Calculated properties

PBE+D3 run on hcp Dy (space group P63/mmc) (remark: 4f moments left out) finished: spin magnetic moment μS on the dysprosium atom = 0.00 μ_B; vs experiment: ordered moment 9.5 μB (hexagonal, for Dy, neutron diffraction)